Simulation summary

formula	space group	theory	ΔE$_f$ [eV atom⁻¹]
Ca2 Mo1 O6 Sr1	No. 146	DFT-r2SCAN	-2.9